Calculated properties

HSE06 gives C22H8F8 in P-1 a calculated E_g (direct) of 3.43 eV and a calculated E_g^SOC of 3.43 eV.
HSE06 gives SrSe3 in P-421m a calculated E_g (direct) of 2.04 eV and a calculated E_g^SOC of 1.94 eV.
HSE06 predicts that SrGa2Se4 in I422 has a calculated E_g (direct) of 2.98 eV and a calculated E_g^SOC of 2.70 eV.
HSE06 predicts that Ag2Sc2PuS6 in C2/m has a calculated E_g (direct) of 1.56 eV.